Calculated properties

With RPBE//rev-vdW-DF2, we obtain for CF3C(O)CC(O)CF(O)O adsorbed on the Cu (111) facet (remark: the same calculation in rev-vdW-DF2 missed its lab check) a formation energy (against H2O(g), CH4(g), HF(g) and H2(g)) of 14.47 eV.
With RPBE//rev-vdW-DF2, we obtain for SiH2Cl adsorbed on Si-terminated TiSi2(111) (Strukturbericht C54) (remark: the same calculation in rev-vdW-DF2 missed its lab check) a formation energy (against SiH4(g), HCl(g) and H2(g)) of -0.68 eV.
With HSE06 (relaxed in HSE06), we obtain for interstitial H in amorphous In-Ga-Zn oxide (In:Ga:Zn = 3:1:2) (mean over sites, Fermi level at the conduction band minimum, against ½H2) (remark: a learned potential made the glass; not checked against measurements; some of its traps are shallow in r2SCAN, and may ionise in a larger cell) a formation energy (charge -1) of 0.84 eV.
Calculations on adsorbed TaNBr3 on ε-TaN(10-11) (N termination) with optB88-vdW//rev-vdW-DF2 (remark: the same calculation in rev-vdW-DF2 missed its lab check) yield a formation energy (against Ta(s), HBr(g), NH3(g) and H2(g)) of -7.92 eV.
Calculations on PF2 on Si-terminated RhSi(011) (MnP prototype, axes b < a < c) with r2SCAN+rVV10//rev-vdW-DF2 (remark: the same calculation in rev-vdW-DF2 missed its lab check) yield a formation energy (against HF(g), PH3(g) and H2(g)) of -1.96 eV.
With RPBE//rev-vdW-DF2, we obtain for CH3CH(CH)OH adsorbed on the Co (0001) facet (remark: the same calculation in rev-vdW-DF2 missed its lab check) a formation energy (against CH4(g), H2O(g) and H2(g)) of 3.99 eV.
Calculations on CH2CH adsorbed on the Rh (111) facet with RPBE//rev-vdW-DF2 (remark: the same calculation in rev-vdW-DF2 missed its lab check) yield a formation energy (against CH4(g) and H2(g)) of 2.41 eV.
Calculations on surface-bound Rh(CH3CH(CH2)CH3)F2 on RhAl(110) with mixed aluminum–rhodium termination with rev-vdW-DF2 (remark: this method missed its lab check) yield a formation energy (against Rh(s), CH4(g), HF(g) and H2(g)) of 1.71 eV.
Calculations on SiClI2 adspecies on the Si termination of NiSi2(111) with optB88-vdW//rev-vdW-DF2 (remark: the same calculation in rev-vdW-DF2 missed its lab check) yield a formation energy (against HCl(g), SiH4(g), HI(g) and H2(g)) of -3.50 eV.
With r²SCAN, we obtain for interstitial H near the interface of pseudomorphic Si0.75Ge0.25 on Si(001) (4.1 Å into the Si from interface 1, bonded to 2 Si at charge +1, bonded to 1 Si at charge -1, Fermi level at the VBM of Si0.75Ge0.25, against H2 molecules) (remark: one site in one model; not checked against measurements) a formation energy (charge 0) of 1.67 eV and a formation energy (charge -1) of 1.93 eV.
Calculations on SiH2N(C(CH3)(NCH3))(CH3)* on NiSi(111) (Ni/Si termination) with r2SCAN+rVV10//rev-vdW-DF2 (remark: the same calculation in rev-vdW-DF2 missed its lab check) yield a formation energy (against CH4(g), NH3(g), SiH4(g) and H2(g)) of 2.03 eV.
With HSE06 (relaxed in HSE06), we obtain for Cl interstitial in amorphous InGaZnO4 (site where the -1 charge state is a chloride anion, Cl coordinated to three In atoms at 2.57, 2.81 and 2.93 Å, E_F at the conduction band edge, with respect to 1/2 Cl2) (remark: a learned potential made the glass; not checked against measurements; one site in one model; includes a lasting rearrangement of the glass) a formation energy (charge -1) of -1.14 eV.
Calculations on V_O defect in amorphous In-Ga-Zn oxide, In/Ga/Zn = 1/1/4 (mean over sites, Fermi level at the conduction band minimum, against ½O2) with r²SCAN (remark: a learned potential made the glass; not checked against measurements) yield a formation energy (charge +2) of 3.21 eV.
Calculations on CH2C(CH2)CH2O adsorbed on the Ru (0001) facet with r2SCAN+rVV10//rev-vdW-DF2 (remark: the same calculation in rev-vdW-DF2 missed its lab check) yield a formation energy (against CH4(g), H2O(g) and H2(g)) of 2.85 eV.
With r²SCAN, we obtain for the peroxide state of self-trapped holes (charge +2) in amorphous In-Zn oxide with cation ratio In:Zn = 1:5 (on atoms within a few Å of an O site at the top of the valence band, originally bonded to Zn at 1.90 Å, Zn at 1.98 Å, Zn at 1.98 Å, Zn at 2.18 Å, Zn at 2.29 Å, Fermi level at the conduction band minimum, against the perfect film) (remark: a learned potential made the glass; not checked against measurements, and a related check on crystals missed; one site in one model; the holes would rather be in the valence band) a formation energy (charge +2) of 2.31 eV.
With r²SCAN, we obtain for O interstitial in amorphous Ga2O3 (site geometry at q = 0: peroxide, O(1)–Ga 1.92, 2.08 Å, O(2)–Ga 1.89, 2.10 Å, E_F = E_C, ½O2 reference) (remark: a learned potential made the glass; not checked against measurements, and a related check on crystals missed; a single hole may be bound too weakly; one site in one model) a formation energy (charge -1) of -0.20 eV.